First-principles data

formula; symmetry; case; theory; remark; result
(010)-oriented monoclinic HfO2 between (110)-oriented tungsten electrodes with an additional 5.6 oxygen atoms per square nanometre; -; "W atom (bonded to 10 W at 2.59 to 3.18 Å, 1 Si at 2.68 Å and 1 Hf at 3.34 Å; bonded to the added Si; in the electrode's outer plane) at Si on Hf's site (2.0 Å into the monoclinic HfO2(010) from the electrode's outer plane) in a stack"; r2SCAN ΔSCF; "atoms' shifts narrowly missed their lab check; one small model of the interface; includes a wider rearrangement of the stack"; "W 4f7/2 core-electron binding energy (CEBE) from the Fermi level, with one-line calibration to experiment 30.59 eV; W 4f core-level shift (CLS) referenced to the mean binding energy within the electrode in the absence of the defect -0.50 eV"
dimerized Ge(100)-(2×1) with one terminal Ge-H bond per dimer atom; -; etch step (*Ge)2(*GeH)Ge• + CH3Cl(g) → (*Ge)2(*GeH)GeCl + CH3(g) (the dangling bond taking Cl from CH3Cl), computational cell spanning 1.28 nm² in the surface plane; HSE06-D3(BJ)//r2SCAN+rVV10 with a ωB97M-V cluster correction; "r2SCAN+rVV10 missed its lab check on barriers; semilocal DFT tends to lower or remove radicals' barriers"; "energy barrier from the adsorbed reactants to the transition state 0.86 eV; ETS (relative to separated reactants) 0.58 eV; reverse barrier height measured from the adsorbed product state 0.64 eV; max(E_later − E_earlier) over all pairs of states on the reaction pathway, desorption included 0.86 eV"
ZrSi2 (zirconium silicide); Cmcm, orthorhombic; freestanding 0.73 nm thick membrane with (001) surface orientation, made, 4-layer slab at 300 K, current in the [100] direction; RPBE on rescaled r2SCAN geometries; not checked against measurements; "ballistic-limit G/W 3.64 G₀/nm; ballistic conductance per unit cross-sectional area 0.382 ×10¹⁵ S/m²; per-area ballistic conductance ratio (G/A)/(G/A)_bulk 1.12; conductivity ratio σ/σ_bulk assuming equal, constant relaxation times 0.803"
cubic In2O3; -; Al–N complex (Al_In–N_O), defect charge 0, C1 point symmetry; PBEsol at r2SCAN's lattice; -; "N–Al bond length at the defect 2.004 Å; ⟨d(Al–O)⟩ over 5 O neighbors of the defect Al 1.992 Å"
NbAl3 intermetallic; I4/mmm, tetragonal; D0₂₂, ideal shear in the (001)[110] system, relaxed (other stresses zero); r2SCAN; past the first instability in r2SCAN; minimum acoustic wave modulus ρv_min² (21% shear strain) 24.8 GPa
wurtzite GaN; -; F–Mg complex (F_N–Mg_Ga), charge 0, spin 1/2, about C1 symmetry, nucleus: N with 4 Ga at 1.93 to 1.95 Å, 1.95 Å from the atom with the most spin; DD-PBE0 on HSE06 geometries; this charge is never the stable one; "a_iso(¹⁴N) 33.5 MHz; ¹⁴N anisotropic hyperfine constant b (A∥ = a + 2b) 3.53 MHz; ¹⁴N nuclear quadrupole coupling constant -0.10 MHz; Voronoi spin population of the atom 0.079 electrons"
TiN (titanium nitride); Fm-3m, cubic; O atom adsorption on the (100) surface, bulk-terminated stepped (501) surface, step edge along [010], terrace width 10.5 Å, one O per 8.4 Å of step length, step site coordinated to 1 Ti at the foot of the step and 1 Ti at the step edge; r2SCAN+rVV10 on rescaled PBEsol geometries; "not checked against measurements; a single point with large forces left, so relaxing it would change the energy"; relative energy ΔE with respect to the most favorable terrace site -1.55 eV
NbOI2-type monolayer NbOI2; -; nonpolar phase at the polar phase's lattice constants, under +1% biaxial strain; HSE06 on r2SCAN+rVV10 geometries; not checked against measurements; total energy minus that of the polar form 129.39 meV per 8-atom cell
reaction Al(C2H5)2(EtCp)* → Al(C2H5)(EtCp)* + C2H5* on Al-terminated NiAl(100); -; -; RPBE//rev-vdW-DF2; an adsorbate's ring lies on the surface, and has nearly left its metal; reaction barrier measured from the adsorbed reactant 0.61 eV
(001) facet of monoclinic HfO2 hydroxylated to 7.6 bridging OH sites per nm²; -; "band of the bend of OH bonded to two Hf (the 3rd highest in wavenumber of 3 such; 3 modes per cell) at the reacting site before the step O-H* + O-HfCl3* → (O)2HfCl2* + HCl (earlier: HfCl4 binds at O-H and loses Cl as HCl; one surface proton had also moved), cell covering 1.1 square nanometres"; PBEsol; not checked against measurements; surface-normal component of the infrared intensity per cell 46 km/mol
cubic CdTe; -; cadmium divacancy (V_Cd–V_Cd), charge -2, atom: Te with 1 Te at 2.81 Å and 2 Cd at 2.89 Å, 2.1 Å from the defect; PBEsol ΔSCF on r2SCAN geometries; "such values missed their lab check, which had only other elements; less sure, as charge may have moved towards the hole"; Te 3d core-level shift relative to the perfect crystal -0.02 eV
amorphous GaZnO_x (Ga/Zn = 1/1); -; Ga atom (bonded to 4 O at 1.81 to 1.92 Å), undefected host, quenched structure no. 5; HSE06 on r2SCAN geometries; "such values missed their lab check; a learned potential made the glass"; ⁷¹Ga quadrupolar coupling constant C_Q -24.3 MHz
HfO2/Ge(001) interface with a nearby oxygen vacancy; -; 0.4 Å into the amorphous HfO2 from interface 1, the upper (001) face of Ge against HfO2, total charge +2, reaction: H in the O vacancy + H on a nearby anion → the vacancy + H2; r2SCAN + harmonic transition-state theory; "one path at one site in one model; only H's modes are counted; no tunnelling; not checked against measurements"; "forward H/D kinetic isotope effect at 125 °C 3.1; forward H/D kinetic isotope effect at 400 °C 2.1; ratio of reverse rate constants for H and D, kr(H)/kr(D), at 125 °C 3.0; ratio of reverse rate constants for H and D, kr(H)/kr(D), at 400 °C 2.3"
rhombohedral perovskite LaAlO3; -; Cr-for-Al substitution, lowest formation energy configuration for each q; HSE06; "rough, as the host's stress is far from linear; the supercell may bias an open shell's anisotropy; not checked against measurements"; "ΔE^f (q = +1, EF = Ev, hydrostatic, ΔV/V0 = -1.5%) 35 meV; ΔE^f (q = +1, EF = Ev, hydrostatic, ΔV/V0 = +1.5%) -33 meV; formation energy at +2% (001) biaxial strain relative to the unstrained crystal, charge state +1, Fermi level at the valence band maximum 9 meV; change in defect formation energy at -1% strain under uniaxial stress along [100] for charge state +1, most favorable orientation, Fermi level at the VBM 68 meV; change in defect formation energy at +1% strain under uniaxial stress along [100] for charge state +1, most favorable orientation, Fermi level at the VBM 14 meV"
La,P-codoped polar orthorhombic HfO2 (Pca2₁) with 3.12% La and 3.12% P on the cation sites; -; cell and ions relaxed to zero stress, single Hf30LaPO64 SQS cell; HSE06; -; "mean static dielectric constant at fixed strain 22.2; εaa(0) at fixed strain, a being the long axis 18.9; strain-clamped static dielectric constant εbb 23.7; polar-axis (c) static dielectric constant, strain-clamped 24.1"
metathesis reaction GeCl3CH2CH3 + Zn(C2H5)2 → GeCl2(CH2CH3)2 + Zn(C2H5)Cl in the gas phase; -; -; transition-state theory with Eckart tunneling on ωB97M-V//ωB97X-D3(BJ); not checked against measurements; "log₁₀ reaction probability per collision (100 °C, high-pressure limit) -16.7; log₁₀ reaction probability per collision (200 °C, high-pressure limit) -14.7; log₁₀ reaction probability per collision (300 °C, high-pressure limit) -13.4; log₁₀ reaction probability per collision (400 °C, high-pressure limit) -12.4"
the gas-phase dissociative ionization e⁻ + Pt(MeCp)HMe2 → Pt(MeCp)Me2 + H⁺ + 2 e⁻; -; -; B2GP-PLYP-D3(BJ)//ωB97X-D3(BJ); not checked against measurements; thermochemical threshold Eth(0 K) 16.44 eV
hydrogen interstitial defect in a-Sn-Zn-O, Sn/Zn = 1/2; -; -; r2SCAN; "a learned potential made the glass; not checked against measurements; leaves out levels buried in the valence band; some of its traps are shallow in r2SCAN, and may ionise in a larger cell"; standard deviation of the filled Kohn-Sham defect-level position over sites, q = -1, as OH beside two trapped electrons 0.27 eV
monoclinic ZrO2; P21/c; Te on O's site, charge -1, spin 1/2, on the O site with 3 Zr at a mean 2.09 Å, about C1 symmetry, nucleus: Zr with 7 O at 2.04 to 2.39 Å and 1 Te at 3.41 Å, 4.12 Å from the atom with the most spin; HSE06; "hardly checked against measurements for such a metal; much of the isotropic part may be the PAW potential's error; the isotropic part is numerically unsure by about 3 MHz; the orbital term is left out, and may be large; the isotropic part lacks core polarization"; "⁹¹Zr principal hyperfine coupling constant of smallest magnitude 1.39 MHz; intermediate-magnitude principal value of the ⁹¹Zr hyperfine tensor 2.87 MHz; largest-magnitude principal value of the ⁹¹Zr hyperfine tensor 4.49 MHz"
Co; P63/mmc, hexagonal; densely packed steps that alternate between A and B on the (0001) facet, stepped (0 1 -1 10) surface, unreconstructed, one-layer-high steps alternating between two types, terraces 10.6 Å wide, Co coordinated 11-fold within 2.92 Å; PBEsol; -; "outward displacement from the bulk position normal to the vicinal surface 0.04 Å; average bond length change relative to bulk -0.3 %; occupied d-band center relative to the Fermi level -2.17 eV; atomic moment μat 1.59 Bohr magnetons"
clean (10-10) surface of wurtzite ZnO; -; "surface O atom (bonded to 3 Zn, and to Al of the adsorbate; 0.2 Å below the adsorbate-free surface's top heavy atom) beside the adsorbed product of the step AlMe2* → AlMe* + Me* (earlier: AlMe3 monomer dissociates at its bond to Me), adsorbed at an areal density of 0.75/nm²"; r2SCAN+rVV10; the product may have lower forms; "shortest O-Zn bond distance 1.95 Å; longest O-Zn bond distance 2.18 Å; O(surface)-Al(adsorbate) bond distance 1.78 Å"
aqueous-phase Si–O bond breaking by OH⁻ in the Si(OH)3-OC2H5 cluster modelling deposited SiO2; -; associative pathway, 3 additional explicit waters, etchant concentration 1 mol/L; r2SCAN-D4/SMD//B3LYP-D4; "this method missed its lab check; the change with temperature is unreliable"; log10 k (Eyring, per bond, k in s⁻¹, 80 °C, 1 M etchant) 5.5
B4 Zn0.67Mg0.33O with 4.17% S occupancy of the anion site; -; stress-free, one Zn32Mg16O46S2 SQS, homogeneous ferroelectric reversal along the path through the layered-hexagonal nonpolar reference; r2SCAN+rVV10; -; "V/N_cation at the transition state 22.92 Å³; c/a at the transition state 1.296; calculated electronic band gap (at the transition state) 1.82 eV"
beta-Si3N4; -; P-for-Si substitution, charge state -3, off-site P (interstitial–vacancy-like), free-carrier scattering neglected, defect concentration 1×10²⁰ cm⁻³, directionally averaged; r2SCAN + T-matrix and Boltzmann transport; "this method missed its lab check on dopants that give free carriers; the defect's scattering is probably a little low; may not be converged in the phonon mesh; this method makes the pure crystal's conductivity far too high"; "phonon thermal conductivity at 200 K 126 W m⁻¹ K⁻¹; phonon thermal conductivity at 400 K 65.4 W m⁻¹ K⁻¹; phonon thermal conductivity at 600 K 46.9 W m⁻¹ K⁻¹"